First-principles data

Compound, Symmetry, Case, Theory, Surface energy [J/m^2]
Ni2ZnCu(110), Fm-3m, 8.0 Å thick film, PET-OMat-S (machine-learned potential), 1.7